- bare W(110), reaction Hf(NO3)4 → HfN4O12* (with its ring open) at a full inhibitor layer of butanethiol (bound by BuSH → C4H9* + S* + ½ H2; 2.7 per nm²), less one molecule per cell,, 1.48 nm² cell: rev-vdW-DF2//r2SCAN+rVV10 (remark: not checked against measurements) final-state energy with products adsorbed, relative to reactants at infinite separation -5.61 eV
- reaction H2* + F* → HF* + H* on Si-terminated C49-TiSi2(021) (axes a < c < b): optB88-vdW//rev-vdW-DF2 (remark: the same calculation in rev-vdW-DF2 missed its lab check) activation barrier with respect to the separately adsorbed reactants 1.25 eV
- the reaction Rh(C2H4)2(Cp)* → Rh(cyclo[CCHCHCHCH])(C2H4)2* + H* on Rh(211) precovered with 15.7 H per nm², 1.78 nm² cell: RPBE//rev-vdW-DF2 (remark: the reactant is unbound in this method, so this means little) transition-state energy relative to the adsorbed reactant 0.46 eV
- clean Cu(111) surface, reaction Mo(MeCp)(CO)2(NO) → Mo(MeCp)(CO)2* + NO* (Mo(MeCp)(CO)2(NO) = dicarbonyl(methylcyclopentadienyl)(nitrosyl)molybdenum), supercell area 0.88 nm², p_gas = 10 Pa: transition-state theory on r2SCAN+rVV10 (remark: this method missed its lab check on sticking probabilities; a structure isn't fully relaxed) log10(ν / s⁻¹) of the reaction out of the adsorbed state at 250 °C 12.5, log10(k/s⁻¹) from the adsorbed state at 250 °C 8.0
- the gas-phase dissociative ionization e⁻ + BCl3(NHMe2) → BCl3 + HNMe2⁺ + 2 e⁻: ωB97M-V//ωB97X-D3(BJ) (remark: not checked against measurements) reaction threshold energy from thermochemistry at 0 K 9.56 eV
- N on O's site in amorphous In-Ga oxide (In:Ga = 3:1): HISS (remark: a learned potential made the glass; not checked against measurements, and a related check on crystals missed) site-to-site spread (1σ) in the reaction energy of filling V_O from ½N₂ (empty q = +2, filled q = -1, EF at the CBM) 0.74 eV
- gaseous MgCpH, name: (cyclopentadienyl)hydridomagnesium: binary-encounter-Bethe (BEB) theory on Hartree-Fock orbitals with an ωB97M-V threshold (remark: not checked against measurements) Maxwellian electron-impact ionization rate coefficient at Te = 2 eV 6.7e-16 m³/s, Maxwellian electron-impact ionization rate coefficient at Te = 3 eV 4.4e-15 m³/s, Maxwellian electron-impact ionization rate coefficient at Te = 5 eV 2.4e-14 m³/s, Maxwellian electron-impact ionization rate coefficient at Te = 10 eV 1.1e-13 m³/s
- amorphous WO₃ with an OH density of 4.1 nm⁻², as a model of native W oxide, tricarbonyl(trimethylenemethane)ruthenium adsorbed on a full inhibitor layer of acetic acid (bound by AcOH + OH* → C2H3O2* + H2O; 3.4 per nm²), supercell area of 1.46 nm²: transition-state theory on r2SCAN+rVV10 (remark: not checked against measurements; one patch of a glass that a learned potential made; with estimated vibrations) kB T² d ln k_des/dT for molecular desorption at 250 °C 0.56 eV, log10(ν_des / s⁻¹) for desorption of the intact molecule at 250 °C 17.6, 150 °C rate constant for desorption as the intact molecule, as log10(k/s⁻¹) 10.9, 250 °C rate constant for desorption as the intact molecule, as log10(k/s⁻¹) 12.2, 350 °C rate constant for desorption as the intact molecule, as log10(k/s⁻¹) 13.0
- adlayer of ScCp on Sc/Si-terminated ScSi(010) (axes c < a < b), A = 1.16 nm²: r2SCAN+rVV10//rev-vdW-DF2 (remark: not checked against measurements; lies above a mixture of thinner and denser layers in rev-vdW-DF2; may be too high, as it was run without spin) adlayer formation energy per adsorbate at 1.7/nm², with bulk Sc, gaseous CH₄ and gaseous H₂ as reference states 4.69 eV
- Cl in place of one Ti atom 0.2 Å below the Si/Ti-terminated Ti5Si3(0001) surface, Cl relaxes off the site: BEEF-vdW on rescaled rev-vdW-DF2 geometries (remark: the same calculation in rev-vdW-DF2 missed its lab check on pure metals) E_f(Cl_Ti) vs. HCl(g) − 0.5 H₂(g) and solid Ti -0.49 eV
- amorphous 2:3:1 indium-gallium-zinc oxide, O atom (bonded to 1 In and 2 Ga at 1.83 to 2.19 Å), pristine, quenched model 1: HSE06 on r2SCAN geometries (remark: such values missed their lab check; a learned potential made the glass) ¹⁷O quadrupolar coupling constant C_Q 5.97 MHz
- gas-phase abstraction Al(CH3CH(CH3)O)(CH3)2 + OH → Al(CH3CH(CH3)O)(CH2)(CH3) + H2O: ωB97X-D3(BJ) Hirshfeld partial charge on the Al atom of the first product 0.58 e, distance between the newly bonded O and H atoms in the second product 0.96 Å, Mayer's bond order for the new oxygen-hydrogen bond in the second-listed product 1.00, charge on the oxygen centre in the second product by Hirshfeld partitioning -0.33 e
- asymmetric 48.2° grain boundary (5 -7 1)/(-1 -1 1) (Σ15) in CsCl-type IrAl: LAK + Landauer transport (remark: the same calculation in r2SCAN missed its lab check on pure metals' clean boundaries; may not be converged) resistance-area product 9.59 fΩ m², mean electron reflectivity seen from the (5 -7 1) grain 73.5 %, mean electron reflectivity seen from the (-1 -1 1) grain 73.3 %, area-normalized Landauer conductance 0.07654 ×10¹⁵ S/m²
- amorphous 1:3:2 indium-gallium-zinc oxide, O atom (bonded to 3 Ga; 3.72 Å from the defect) at an O vacancy (charge 0; the missing O was bonded to 1 In and 2 Ga; nearest metals Ga at 1.5 Å, Ga at 1.6 Å, In at 2.7 Å, Zn at 3.3 Å and In at 3.5 Å): r²SCAN (remark: such values missed their lab check; a learned potential made the glass) ¹⁷O quadrupolar coupling constant C_Q 5.16 MHz, asymmetry parameter of the nuclear quadrupole interaction 0.14
- the reaction Si3H8* + Cl* → SiH3SiH2SiH2* + HCl* on Si-terminated Mo3Si(110): harmonic transition-state theory on optB88-vdW//rev-vdW-DF2 (remark: the same calculation in rev-vdW-DF2 missed its lab check on barriers; an adsorbate has partly split) log10 of the reverse rate coefficient in s⁻¹ per surface site at 300 °C, for unit coverages of the reacting species 9.3
- AlMe2(OiPr) adsorbed on dried amorphous SiO2, with strained, exposed Si and 1.4 free OH per nm², coverage 0.69 per nm², reacted: its Al on 1 O, its O on 1 Si, inserted into a surface bond, and in the surface 1 Si-O bond opened: RPBE-D3//r2SCAN+rVV10 (remark: the same calculation in r2SCAN+rVV10 missed its lab check; one small patch, and a learned potential made the glass; counts from the monomer, though the vapour can be largely dimers; the surface is metastable, as it has a lower form; other products may be lower) ΔE_ads, reactive, from the gas phase (exothermic < 0) -3.19 eV
- gas-phase dissociative ionization e⁻ + TaCl3(OiPr) → TaCl3 + OiPr⁺ (rearranged) + 2 e⁻: ωB97M-V//ωB97X-D3(BJ) (remark: not checked against measurements; a ground state's spin is unsure; spin-contaminated) reaction threshold energy from thermochemistry at 0 K 10.11 eV
- β-Si3N4(0001) with 6.0 NH2 and 6.0 NH per nm², etch step (*N)2SiF2 + FNO(g) → (*N)SiF3 + *N(NO) (FNO breaking the Si-N back bond; once the site has reacted with 1 HF; the site also has a dative bond to *NH2), 1.50 nm² cell: rev-vdW-DF2//r2SCAN+rVV10 (remark: not checked against measurements; other bonds change too) ΔE (separated reactants → product, best site) -0.63 eV
- amorphous Ga-Zn mixed oxide with a molar Ga-to-Zn ratio of 1:5, Ga atom (bonded to 4 O; 3.76 Å from the defect) at an O vacancy (charge 0; the missing O was bonded to 1 Ga and 2 Zn; nearest metals Ga at 1.6 Å, Zn at 1.7 Å, Zn at 2.4 Å, Zn at 2.8 Å and Zn at 2.8 Å): r²SCAN (remark: such values missed their lab check; a learned potential made the glass) C_Q(⁷¹Ga) -13.2 MHz, asymmetry parameter of the nuclear quadrupole interaction 0.66
- 6-atom silver cluster supported on monolayer HfS₂ in the 1T phase, lowest-energy geometry found, no chemical reaction with the support: rev-vdW-DF2 (remark: the same calculation in r2SCAN+rVV10 missed its lab check) cluster binding energy per atom vs. separated adatoms on the surface (positive = bound) 0.50 eV, E_detach (one atom to an isolated adatom) 0.82 eV, per-atom energy with the bulk metal as zero 0.96 eV, energy released per atom on forming the adsorbed cluster from free gas-phase atoms (positive if exothermic) 1.81 eV, reaction energy for dissociation into adsorbed fragments of 4 and 2 atoms 1.42 eV, reaction energy for dissociation into adsorbed fragments of 3 and 3 atoms 0.66 eV
- gaseous V(nPr)4: PBE0-D3(BJ) V-C bond distance, center to ligand 2.010 Å, IAO atomic charge at the V center 1.29 e, Q_Bader of the central V 1.70 e
- HfRhSn (P-62c), r2SCAN-optimized geometry: PBEsol + Boltzmann transport with a constant mean free path (remark: the same calculation in r2SCAN missed its lab check; so anisotropic that a polycrystal's value can lie far from the mean) single-band carrier concentration at 295 K from the absolute value of the mean RH 0.487 ×10²² cm⁻³
- H-phase Ti₂AlC, (11-20)-oriented single crystal, current in the (11-20) plane at 90° to [1-100], completely diffuse boundary scattering at the surfaces: r2SCAN + a Boltzmann size-effect model (remark: not checked against measurements; its bulk resistivity comes from a calculation that missed its lab check) electrical resistivity at T = 295 K for a square cross-section interconnect line with 5 nm width 84.0 uOhm cm, electrical resistivity at T = 295 K for a square cross-section interconnect line with 10 nm width 61.7 uOhm cm, electrical resistivity at T = 295 K for a square cross-section interconnect line with 20 nm width 48.1 uOhm cm
- free pair of neutral cesium and lanthanum atoms, lowest-energy state found, zero impact parameter, as a function of c.m. collision energy: scalar-relativistic CCSD(T) (remark: not checked against measurements) internuclear separation at closest approach for E = 3 eV 2.417 Å, internuclear separation at closest approach for E = 10 eV 2.087 Å, internuclear separation at closest approach for E = 30 eV 1.754 Å, internuclear separation at closest approach for E = 100 eV 1.386 Å, internuclear separation at closest approach for E = 300 eV 1.047 Å
- amorphous 2:1:1 indium-gallium-zinc oxide, O atom (neighbours Zn at 1.96 Å (which has 5 O), Zn at 1.96 Å (4 O), In at 2.18 Å (6 O), In at 2.33 Å (5 O); 2.32 Å from the defect) at interstitial H (charge 0; as H on metal; nearest metals Zn at 1.7 Å, In at 2.1 Å, Zn at 2.6 Å, In at 2.8 Å and In at 3.0 Å): HSE06 on r2SCAN geometries (remark: a learned potential made the glass; the structure isn't a minimum in HSE06; this form is never the stable one in HSE06) ¹⁷O Fermi contact term -27.7 MHz, smallest-magnitude principal value of the ¹⁷O hyperfine tensor -1.7 MHz, principal ¹⁷O hyperfine coupling constant of intermediate magnitude -1.9 MHz, ¹⁷O HFC tensor principal value of greatest magnitude -79.5 MHz
- the gas-phase dissociation Mo(C2H4)(CO) → Mo(CO) + C2H4: r2SCAN-D4//ωB97X-D3(BJ) (remark: not checked against measurements; a ground state's spin is unsure) ΔE_diss(0 K) 1.71 eV
- gas-phase reaction SbH3 + H2O → SbH2(OH) + H2: ωB97M-V//PBE0-D3(BJ) (remark: not checked against measurements) ΔH_rxn at 298 K 18.3 kJ/mol, ΔrG (298 K, 1 bar) 23 kJ/mol, ΔrG (500 K, 1 bar) 26 kJ/mol, ΔrG (700 K, 1 bar) 27 kJ/mol
- amorphous 5:1:3 indium-gallium-zinc oxide, O atom (bonded to 1 Ga and 2 Zn; 2.44 Å from the defect) at interstitial H (charge -1; as H on metal; nearest metals Zn at 1.7 Å, Zn at 1.8 Å, Zn at 1.9 Å, In at 3.3 Å and In at 3.3 Å): LAK on r2SCAN geometries (remark: such values missed their lab check; a learned potential made the glass; usually not the lowest form at this charge) ¹⁷O quadrupolar coupling constant C_Q 3.38 MHz
- H interstitial near the Al₂O₃/Al₀.₂₅Ga₀.₇₅N(0001) interface, 4.6 Å into the Al0.25Ga0.75N from interface 1, the Ga face, (0001), of Al0.25Ga0.75N against Al2O3, bonded to 1 N at charge +1, bonded to 1 Al + 2 Ga at charge -1: HSE06 (remark: one site in one model; its depth differs with its charge; this method missed its lab check; includes rebonding) ΔQ between the relaxed geometries of charge states +1 and -1 7.2 amu^½ Å
- Al₂O₃ film on the Ge(001) substrate, Ge atom (bonded to 4 Ge at 2.46 to 2.50 Å; 1.8 Å into the Ge from the interface) in a stack: PBEsol ΔSCF on HSE06 geometries (remark: atoms' shifts narrowly missed their lab check; one small model of the interface) ΔEB(Ge 2p) referenced to the average line position inside the germanium -0.08 eV, initial-state component of the Ge 2p chemical shift from the mean peak position inside the germanium -0.08 eV, final-state contribution to the Ge 2p core-level shift relative to the mean line inside the germanium 0.00 eV
- amorphous 4:2:3 indium-gallium-zinc oxide, Ga atom (neighbours O at 1.80, 1.83 and 1.93 Å; nearest metal Zn at 2.78 Å; 1.67 Å from the defect) with the most spin in its sphere at an O vacancy (charge +1; the missing O was bonded to 1 In, 1 Ga and 2 Zn; nearest metals Ga at 1.7 Å, Zn at 2.1 Å, Zn at 2.2 Å, In at 2.4 Å and Zn at 3.5 Å): r²SCAN (remark: a learned potential made the glass; this form is never the stable one in HSE06) site-projected s spin magnetisation (PAW sphere) 0.090 electrons, α minus β p-electron population in the atom's PAW sphere 0.103 electrons, nd↑ − nd↓ in the atom's PAW sphere 0.008 electrons
- clean Mo(110) surface, reaction MoO2Cl2 → MoOCl2* + O* at a full inhibitor layer of phenol (bound by phenol → C6H5O* + ½ H2; 2.6 per nm²), supercell area of 1.54 nm²: optB88-vdW//r2SCAN+rVV10 (remark: not checked against measurements) final-state energy with products adsorbed, relative to reactants at infinite separation -1.33 eV